Relaxed structures from a DFT study of Cd on In's site at the In core of the 90° Shockley partial in InP (F-43m)

They can include metastable forms and reference structures, such as a clean host or a free molecule. Learned potentials proposed many of the starting structures, and made any amorphous part.

The defect in the dipole's cell (CdIn287P288, charge +1), relaxed in r2SCAN:
576
Lattice="20.4103 -20.5032 0.021 22.9027 20.5032 -0.0398 0 0 16.707" pbc="T T T"
P 11.416 -10.674 0.018
P 21.134 -7.263 0.007
P 28.3 -7.258 0.006
In 8.951 -6.391 0.013
In 23.542 -6.396 0.004
In 30.7 -6.423 0.028
P 30.778 -3.858 0.013
P 37.694 -3.923 -0.002
P 8.859 -3.832 0.01
P 23.688 -3.835 0.002
In 18.924 -2.984 0.001
In 26.095 -2.957 -0.006
P 3.594 -0.434 0.007
In 8.168 0.475 0.048
P 36.882 2.937 -0.012
P 22.064 2.991 -0.006
P 15.013 3.117 0.006
In 10.286 3.95 0.002
In 17.391 3.913 0.011
In 24.483 3.866 -0.011
P 24.596 6.42 -0.004
P 31.882 6.357 0.037
P 17.445 6.454 0.014
In 34.306 7.246 -0.011
In 12.663 7.276 -0.005
In 19.838 7.291 0.002
In 27.017 7.264 -0.001
P 12.65 9.812 -0.005
P 19.844 9.84 0.007
P 27.051 9.825 -0.008
In 15.046 10.641 0.04
In 22.24 10.699 -0.009
In 29.471 10.677 0.004
P 29.439 13.242 -0.02
P 22.187 13.256 -0.017
In 17.394 14.033 -0.003
In 24.592 14.108 -0.026
In 31.865 3.778 0.112
P 15.007 13.187 0.092
In 14.544 0.607 0.222
In 33.182 -3.082 0.289
P 33.931 -0.611 0.9
In 12.075 0.607 1.55
P 36.005 -0.625 1.737
In 12.674 -6.319 2.038
P 12.764 -3.737 1.951
P 30.043 -0.494 2.009
In 25.375 0.447 1.994
In 40.862 0.45 2.019
In 6.742 3.921 2.045
In 9.057 7.308 2.049
In 23.229 17.515 2.039
P 22.864 20.064 2.007
P 17.632 -17.505 2.079
In 20.045 -16.648 2.079
P 19.915 -14.094 2.085
P 27.079 -14.041 2.069
In 15.03 -13.267 2.093
In 22.321 -13.242 2.083
P 15.035 -10.687 2.091
P 22.285 -10.684 2.087
P 29.446 -10.659 2.086
In 31.858 -9.884 2.098
In 10.214 -9.776 2.113
In 17.462 -9.824 2.093
In 24.68 -9.813 2.091
P 17.512 -7.255 2.1
P 24.716 -7.259 2.091
P 31.843 -7.349 2.099
P 10.232 -7.189 2.099
In 19.94 -6.403 2.095
In 27.115 -6.415 2.089
P 27.221 -3.858 2.081
P 5.228 -3.818 2.097
P 20.09 -3.841 2.102
In 36.514 -3.137 2.1
In 22.516 -2.965 2.085
In 29.617 -3.035 2.097
In 7.649 -2.922 2.128
In 15.286 -2.931 2.068
P 15.902 -0.439 2.128
P 22.929 -0.424 2.061
In 4.784 0.433 2.11
In 18.278 0.431 2.115
P 4.393 2.978 2.062
P 18.511 2.986 2.096
P 25.703 2.993 2.065
P 11.438 3.051 2.051
In 35.546 3.719 2.075
In 28.159 3.824 2.073
In 20.904 3.859 2.091
In 13.8 3.962 2.069
P 35.509 6.315 2.064
P 21.006 6.415 2.091
P 28.24 6.39 2.081
P 13.846 6.491 2.096
In 30.675 7.234 2.129
In 16.253 7.277 2.103
In 23.407 7.283 2.087
P 16.248 9.819 2.122
P 23.437 9.842 2.083
P 30.704 9.816 2.092
In 18.64 10.671 2.097
In 25.848 10.698 2.08
P 18.588 13.222 2.095
P 25.813 13.26 2.067
In 20.974 14.091 2.074
In 28.229 14.123 2.072
P 20.842 16.647 2.052
In 34.224 -6.53 2.226
P 7.24 -0.379 2.23
P 33.033 2.884 2.249
P 34.164 -3.993 2.411
In 32.348 0.417 2.65
P 12.346 -0.439 3.893
P 39.57 -0.435 4.035
In 28.819 0.43 4.042
In 37.089 0.429 3.983
In 11.635 -2.902 4.099
P 3.529 -0.452 4.139
P 26.431 -0.436 4.136
In 1.127 0.435 4.129
P 14.931 2.977 4.135
P 36.854 2.972 4.143
P 7.878 3.118 4.139
In 39.294 3.841 4.122
In 10.262 3.964 4.136
P 10.257 6.5 4.13
P 24.437 16.647 4.132
In 19.639 17.529 4.127
P 21.227 -17.518 4.171
In 23.624 -16.656 4.174
P 16.277 -14.102 4.176
P 23.505 -14.103 4.175
In 18.698 -13.246 4.173
In 25.894 -13.237 4.176
P 11.422 -10.688 4.19
P 18.675 -10.685 4.177
P 25.85 -10.688 4.178
In 28.243 -9.856 4.177
In 13.834 -9.776 4.173
In 21.089 -9.83 4.177
P 21.134 -7.27 4.179
P 28.244 -7.317 4.181
P 13.862 -7.19 4.159
In 30.657 -6.584 4.193
In 16.31 -6.368 4.187
In 23.539 -6.398 4.178
In 9.028 -6.25 4.186
P 30.637 -4.062 4.17
P 37.704 -3.898 4.201
P 16.429 -3.802 4.201
P 23.677 -3.841 4.174
P 9.064 -3.64 4.186
In 3.936 -2.994 4.172
In 18.897 -2.965 4.188
In 26.083 -2.983 4.168
P 19.35 -0.432 4.247
In 14.735 0.407 4.218
In 21.783 0.439 4.185
P 29.352 2.947 4.185
P 22.085 2.989 4.173
In 17.319 3.84 4.174
In 24.503 3.858 4.159
P 31.878 6.348 4.241
P 17.41 6.396 4.189
P 24.615 6.42 4.167
In 34.31 7.228 4.16
In 12.654 7.305 4.181
In 19.806 7.255 4.178
In 27.034 7.279 4.166
P 12.641 9.841 4.182
P 19.828 9.81 4.18
P 27.079 9.848 4.163
In 15.051 10.625 4.217
In 22.224 10.679 4.171
In 29.501 10.725 4.171
P 22.174 13.236 4.161
P 29.508 13.308 4.153
In 17.394 14.05 4.188
In 24.575 14.092 4.153
In 8.366 0.602 4.343
In 31.848 3.769 4.332
P 15.026 13.162 4.268
In 32.924 -3.119 4.491
P 32.248 -0.631 5.129
In 10.839 0.6 5.641
P 30.168 -0.627 5.951
P 36.126 -0.498 6.131
In 40.809 0.435 6.132
P 5.198 -3.853 6.249
In 29.578 -3.121 6.243
In 7.605 -2.928 6.243
P 6.978 -0.44 6.229
P 4.38 2.982 6.246
P 11.436 3.043 6.182
In 13.824 3.868 6.23
In 28.124 3.853 6.247
P 13.836 6.421 6.247
In 9.057 7.297 6.226
P 25.8 13.238 6.238
In 20.969 14.094 6.246
In 28.214 14.096 6.233
P 20.829 16.652 6.219
In 23.217 17.519 6.216
P 22.835 20.069 6.164
P 17.602 -17.516 6.255
In 20.02 -16.658 6.259
P 19.902 -14.101 6.265
P 27.079 -14.057 6.273
In 15.072 -13.222 6.267
In 22.31 -13.249 6.266
P 15.051 -10.654 6.261
P 22.275 -10.69 6.269
P 29.446 -10.664 6.266
In 31.851 -9.864 6.294
In 10.216 -9.78 6.275
In 17.478 -9.814 6.265
In 24.672 -9.823 6.265
P 17.524 -7.253 6.264
P 24.702 -7.27 6.269
P 31.843 -7.327 6.304
P 10.231 -7.193 6.268
In 19.949 -6.403 6.268
In 27.104 -6.444 6.274
In 12.667 -6.309 6.268
P 27.185 -3.891 6.268
P 20.096 -3.846 6.268
P 12.736 -3.722 6.279
In 22.52 -2.973 6.267
In 36.507 -3.045 6.274
In 15.241 -2.919 6.31
P 22.931 -0.433 6.279
In 4.612 0.425 6.258
In 18.117 0.435 6.324
In 25.343 0.461 6.255
P 18.485 2.978 6.265
P 25.683 3.003 6.26
In 20.891 3.843 6.257
In 35.641 3.842 6.275
In 6.746 3.898 6.251
P 20.999 6.402 6.263
P 28.23 6.412 6.263
P 35.558 6.402 6.25
In 16.232 7.254 6.277
In 23.403 7.267 6.254
In 30.662 7.259 6.304
P 16.24 9.801 6.302
P 23.432 9.826 6.256
P 30.7 9.832 6.266
In 18.634 10.652 6.268
In 25.843 10.678 6.25
P 18.59 13.202 6.266
In 34.235 -6.522 6.371
P 15.655 -0.382 6.442
P 33.22 2.941 6.43
P 34.19 -3.979 6.486
In 33.846 0.466 6.82
P 10.546 -0.438 8.007
In 29.121 0.437 8.195
In 37.364 0.404 8.167
P 21.223 -17.519 8.348
In 25.892 -13.195 8.347
P 13.884 -7.22 8.341
P 8.851 -3.833 8.336
In 3.951 -2.998 8.342
In 26.095 -2.957 8.349
In 11.259 -2.904 8.259
P 39.752 -0.451 8.274
P 26.632 -0.43 8.267
In 1.079 0.427 8.326
In 8.153 0.412 8.293
In 21.74 0.441 8.349
P 36.88 2.936 8.343
P 7.932 2.986 8.309
P 29.388 2.977 8.313
P 15.001 3.104 8.342
In 10.276 3.925 8.254
In 24.481 3.863 8.346
In 39.295 3.853 8.32
P 10.251 6.463 8.304
In 34.307 7.246 8.342
In 12.655 7.265 8.328
P 12.647 9.804 8.344
P 27.049 9.82 8.345
In 22.234 10.69 8.344
P 22.177 13.247 8.335
P 29.436 13.235 8.33
In 24.58 14.096 8.326
P 24.444 16.651 8.304
In 19.639 17.496 8.317
In 23.622 -16.658 8.357
P 16.281 -14.091 8.359
P 23.512 -14.099 8.354
In 18.701 -13.238 8.358
P 11.416 -10.673 8.371
P 18.673 -10.677 8.358
P 25.871 -10.647 8.353
In 13.838 -9.795 8.356
In 21.088 -9.824 8.358
In 28.275 -9.816 8.357
P 21.134 -7.263 8.361
P 28.301 -7.261 8.362
In 8.948 -6.387 8.353
In 16.328 -6.397 8.358
In 23.542 -6.396 8.359
In 30.699 -6.424 8.381
P 30.779 -3.859 8.366
P 37.693 -3.925 8.352
P 16.471 -3.84 8.36
P 23.688 -3.835 8.356
In 18.919 -2.986 8.363
P 3.49 -0.462 8.353
P 19.326 -0.448 8.38
P 22.061 2.988 8.354
In 17.379 3.903 8.354
P 17.438 6.445 8.364
P 24.594 6.417 8.351
P 31.883 6.357 8.39
In 19.831 7.283 8.353
In 27.016 7.26 8.353
P 19.838 9.833 8.359
In 15.042 10.636 8.389
In 29.469 10.673 8.356
P 15.005 13.183 8.444
In 17.391 14.031 8.35
In 31.866 3.778 8.465
In 33.183 -3.082 8.643
In 14.543 0.595 8.568
P 33.933 -0.612 9.254
In 12.011 0.656 9.76
P 36.006 -0.626 10.093
P 12.722 -3.686 10.31
P 11.444 3.087 10.336
P 17.63 -17.507 10.437
In 20.042 -16.649 10.442
P 19.915 -14.096 10.443
P 27.084 -14.057 10.419
In 15.029 -13.267 10.448
In 22.321 -13.243 10.443
P 15.034 -10.686 10.446
P 22.285 -10.686 10.443
P 29.45 -10.68 10.44
In 31.857 -9.889 10.446
In 17.462 -9.826 10.449
In 24.681 -9.817 10.444
P 24.717 -7.262 10.444
P 10.227 -7.186 10.444
In 27.117 -6.418 10.444
In 12.658 -6.282 10.395
P 5.196 -3.853 10.443
P 27.223 -3.86 10.434
In 7.616 -2.971 10.445
In 22.517 -2.968 10.441
In 15.259 -2.944 10.427
P 7.152 -0.461 10.417
P 30.046 -0.496 10.362
P 22.932 -0.427 10.423
In 4.728 0.404 10.4
In 25.376 0.447 10.351
In 40.857 0.448 10.389
P 4.414 2.965 10.41
P 18.488 2.98 10.45
P 25.702 2.992 10.421
In 35.545 3.719 10.43
In 28.159 3.823 10.428
In 6.775 3.902 10.382
In 20.887 3.852 10.446
In 13.806 3.979 10.396
P 35.508 6.316 10.418
P 20.996 6.407 10.444
P 28.24 6.389 10.435
P 13.845 6.503 10.438
In 9.067 7.282 10.397
In 23.398 7.274 10.44
P 23.428 9.832 10.436
P 30.704 9.815 10.445
In 18.639 10.67 10.449
In 25.839 10.683 10.432
P 18.586 13.221 10.448
P 25.797 13.242 10.419
In 20.972 14.089 10.428
In 28.212 14.096 10.42
P 20.839 16.645 10.407
In 23.226 17.511 10.395
P 22.855 20.06 10.394
In 10.213 -9.773 10.462
P 31.842 -7.353 10.45
P 17.513 -7.258 10.457
In 19.941 -6.407 10.451
P 20.092 -3.845 10.459
In 36.514 -3.138 10.455
In 29.619 -3.036 10.451
P 15.83 -0.444 10.524
In 18.225 0.428 10.495
In 30.674 7.234 10.483
In 16.254 7.28 10.451
P 16.247 9.821 10.473
In 34.224 -6.533 10.579
P 33.033 2.884 10.603
P 34.164 -3.995 10.765
In 32.35 0.417 11.004
P 12.053 -0.345 12.267
In 37.088 0.429 12.342
P 39.569 -0.436 12.404
In 28.823 0.429 12.394
In 10.318 3.937 12.437
P 21.245 -17.522 12.525
In 23.647 -16.67 12.524
P 16.277 -14.104 12.529
P 23.513 -14.114 12.528
In 18.698 -13.248 12.528
In 25.9 -13.242 12.522
P 11.419 -10.684 12.543
P 18.676 -10.688 12.531
P 25.853 -10.692 12.53
In 28.249 -9.865 12.528
In 13.83 -9.77 12.523
In 21.09 -9.833 12.531
P 21.137 -7.273 12.533
P 28.246 -7.325 12.534
P 13.856 -7.181 12.504
In 30.658 -6.587 12.545
In 16.308 -6.37 12.542
In 23.541 -6.401 12.53
In 9.017 -6.272 12.534
P 30.638 -4.065 12.523
P 23.681 -3.845 12.526
P 9.027 -3.669 12.522
In 3.942 -2.997 12.524
In 18.893 -2.97 12.541
In 26.086 -2.984 12.52
In 11.566 -2.883 12.462
P 3.578 -0.448 12.513
P 26.437 -0.438 12.488
In 1.162 0.431 12.499
In 21.772 0.437 12.538
Cd 7.88 0.671 12.502
P 29.353 2.947 12.538
P 14.893 2.989 12.486
P 22.077 2.986 12.526
P 36.853 2.971 12.499
P 7.94 3.151 12.496
In 17.302 3.834 12.528
In 39.294 3.839 12.478
In 24.497 3.855 12.513
P 17.401 6.393 12.541
P 24.61 6.416 12.521
P 10.273 6.477 12.489
In 34.309 7.231 12.513
In 12.66 7.312 12.526
In 19.8 7.251 12.532
In 27.03 7.274 12.52
P 12.643 9.846 12.534
P 19.825 9.807 12.533
P 27.073 9.842 12.516
In 22.221 10.677 12.525
In 29.496 10.716 12.525
P 22.173 13.235 12.515
P 29.497 13.296 12.504
In 17.395 14.05 12.543
In 24.576 14.091 12.506
P 24.441 16.647 12.487
In 19.64 17.528 12.483
P 37.705 -3.898 12.557
P 16.423 -3.805 12.553
P 19.335 -0.435 12.603
In 14.582 0.429 12.555
P 31.878 6.349 12.595
In 15.054 10.627 12.569
P 15.027 13.164 12.621
In 31.848 3.77 12.685
In 32.924 -3.12 12.844
P 32.248 -0.632 13.483
P 30.169 -0.629 14.305
In 11.324 0.651 14.446
P 36.122 -0.499 14.486
In 40.828 0.436 14.491
P 22.862 20.072 14.531
P 17.61 -17.515 14.608
In 20.03 -16.661 14.609
P 19.906 -14.104 14.618
P 27.086 -14.044 14.627
In 22.314 -13.253 14.616
In 15.071 -13.223 14.617
P 15.051 -10.655 14.607
P 22.277 -10.694 14.621
P 29.453 -10.671 14.619
In 31.854 -9.864 14.649
In 10.215 -9.78 14.631
In 17.478 -9.816 14.617
In 24.673 -9.825 14.615
P 17.527 -7.256 14.614
P 24.703 -7.272 14.621
P 10.226 -7.191 14.624
In 19.951 -6.406 14.619
In 27.105 -6.445 14.623
In 12.663 -6.312 14.613
P 20.1 -3.85 14.616
P 27.186 -3.892 14.62
P 5.212 -3.845 14.606
P 12.727 -3.716 14.612
In 29.579 -3.122 14.596
In 7.631 -2.956 14.606
In 22.523 -2.976 14.617
In 36.506 -3.045 14.628
P 7.176 -0.438 14.631
P 22.939 -0.437 14.621
In 4.747 0.41 14.608
In 25.348 0.461 14.604
P 4.422 2.969 14.593
P 18.471 2.979 14.618
P 25.684 3.003 14.611
P 11.444 3.141 14.585
In 20.883 3.843 14.609
In 35.639 3.843 14.628
In 6.776 3.918 14.599
In 13.874 3.918 14.608
In 28.125 3.853 14.6
P 20.996 6.403 14.617
P 28.229 6.412 14.616
P 35.557 6.403 14.603
P 13.84 6.456 14.607
In 9.07 7.288 14.58
In 16.244 7.267 14.634
In 23.401 7.268 14.607
P 23.432 9.828 14.61
P 30.698 9.833 14.621
In 18.64 10.658 14.622
In 25.844 10.682 14.604
P 18.595 13.208 14.621
P 25.805 13.244 14.592
In 20.975 14.098 14.6
In 28.219 14.101 14.587
P 20.838 16.657 14.574
In 23.228 17.522 14.572
P 31.843 -7.326 14.658
In 34.236 -6.521 14.725
In 15.236 -2.913 14.658
In 18.077 0.437 14.663
In 30.661 7.26 14.659
P 16.245 9.811 14.657
P 34.189 -3.979 14.841
P 15.59 -0.363 14.759
P 33.219 2.941 14.784
In 33.843 0.466 15.174
P 10.546 -0.491 16.539
In 29.121 0.437 16.548
In 37.363 0.406 16.517
In 11.291 -2.982 16.637
P 39.75 -0.452 16.62
P 26.632 -0.43 16.618
P 21.238 -17.521 16.695
In 23.636 -16.662 16.693
P 16.281 -14.091 16.709
P 23.517 -14.102 16.702
In 18.702 -13.238 16.708
In 25.891 -13.188 16.701
P 18.674 -10.676 16.71
P 25.871 -10.642 16.706
In 13.841 -9.804 16.703
In 21.089 -9.824 16.709
In 28.275 -9.811 16.703
P 13.889 -7.23 16.679
In 16.33 -6.396 16.704
P 16.475 -3.838 16.7
In 3.974 -2.981 16.703
P 19.336 -0.447 16.694
In 1.15 0.43 16.672
In 21.748 0.444 16.684
P 7.937 3.028 16.684
P 29.388 2.976 16.666
In 39.297 3.854 16.67
P 10.257 6.481 16.675
P 24.464 16.666 16.66
In 19.641 17.497 16.67
